DFT results

## interstitial H in amorphous In2O3 (in cells of 150 atoms)
HISS + transition-state theory with r²SCAN prefactors results
remark: a learned potential made the glass; the activation energy is too high, to judge by measurements on In-Ga-Zn oxides
standard deviation over samples of the activation energy of the defect's diffusivity (charge +1, 100 to 400 °C): 0.14 eV

## hydrogen interstitial (H_i) in a-In-Sn-Zn-O with In:Sn:Zn = 1:1:1
DD-PBE0 + transition-state theory with r²SCAN prefactors results
remark: a learned potential made the glass; the activation energy is too high, to judge by measurements on In-Ga-Zn oxides
standard deviation over samples of the activation energy of the defect's diffusivity (charge +1, 100 to 400 °C): 0.17 eV